Simulation summary

Within transition-state theory with Eckart tunneling on PBE0-D3(BJ)//ωB97X-D3(BJ), the gas-phase ligand exchange SiBr4 + Zn(C2H5)2 → SiBr3CH2CH3 + Zn(C2H5)Br (remark: not checked against measurements) is found to have a log10 of the high-pressure-limit rate constant (cm³ molecule⁻¹ s⁻¹) at 100 °C of -26.3, a log10 of the high-pressure-limit rate constant (cm³ molecule⁻¹ s⁻¹) at 200 °C of -24.0, a log10 of the high-pressure-limit rate constant (cm³ molecule⁻¹ s⁻¹) at 300 °C of -22.5 and a log10 of the high-pressure-limit rate constant (cm³ molecule⁻¹ s⁻¹) at 400 °C of -21.4.